First-principles data

Mg<sub>2</sub>CdC<sub>3</sub>N<sub>6</sub> (C2/m, no. 12) by PBE0 (remark: doubtful: it includes the strain energy of another functional's geometry) → mixing energy relative to MgCN<sub>2</sub> and CdCN<sub>2</sub> in the R-3m structure 5.241 meV/atom